Computed values

orthorhombic HfAl (space group Cmcm, orthorhombic), N at a vacancy of Al near Al on Hf's site | PBEsol (remark: not checked against measurements) | formation energy relative to that of interstitial N next to a vacancy of Hf: -0.49 eV